DFT results

Formula	Case	Theory	Partial charge on Sc from IAO population analysis [e]	IAO charge on the 2-hydroxypropane-1,2,3-tricarboxylate ligand [e]	Average IAO charge per water ligand [e]	IAO partial charge of the most positively charged hydrogen atom [e]
aqueous [Sc(C6H5O7)(H2O)4] complex	distorted pentagonal bipyramidal, singlet, ligand bound by 1 alcohol O and 2 carboxyl O, protonated at carboxyl O; ligand, in any protonation state: citrate	ωB97M-V/SMD//B3LYP-D4 with no outer waters	1.39	-2.07	0.17	0.438